First-principles data

With DFT (r2SCAN), we obtain for TiSi(101)/Si(001) interface with La substituted for Ti (1.69×10¹⁴ per cm²) (remark: another sort of site lies lower; an idealized interface; this method failed its lab check) a segregation energy (from the interior of TiSi) of -1.38 eV and a shift of the electron barrier (doped less clean) of -0.11 eV.
With r²SCAN+rVV10, we obtain for a barium stannate (110)/ferroelectric orthorhombic hafnium oxide (110) stack a work of separation of 2.17 J/m², a shortest distance across of 1.95 Å and an interface dipole of 0.96 eV.
With r²SCAN with HSE06 band edges, we obtain for a tungsten disilicide/AlGaAs₂(110) stack (remark: this method failed a lab check: a barrier's change between two contacts on one III–V crystal; this method failed a lab check: a barrier's change between two nitrides or other such compounds on Si or Ge) an electron barrier of 0.87 eV and a hole barrier of 0.87 eV.
With DFT (r2SCAN), we obtain for crystalline W3TaN4 on amorphous HfSiO4 with 2 O/nm² between them (remark: a learned potential made the glass) a work function of the parted electrode of 5.730 eV and a unrelaxed work of separation of 0.710 J/m².
Calculations on a TmTl(100)/copper zinc germanium selenide (001) stack with r²SCAN+rVV10 yield a shortest distance across of 2.67 Å and an interface dipole of -0.97 eV.
Calculations on a zirconium silicon selenide (001)/lanthanum oxytelluride (102) stack with r²SCAN+rVV10 yield a shortest distance across of 3.21 Å and an interface dipole of 1.23 eV.
With HSE06 + SOC, we obtain for the AlAsP (P fraction 0.5)–gallium arsenide heterointerface on a (001) GaAs₀.₈₇₅P₀.₁₂₅ substrate an electron barrier from the first layer into the second of 0.168 eV, a hole barrier from the first layer into the second of -0.802 eV, a computed first layer's gap of 1.969 eV and a computed second layer's gap of 1.335 eV.
Calculations on F-43m BP(110) on P21/c Bi2O3(11-1) with r²SCAN+rVV10 yield a work of separation of 0.89 J/m², a shortest distance across of 1.42 Å and an interface dipole of 1.70 eV.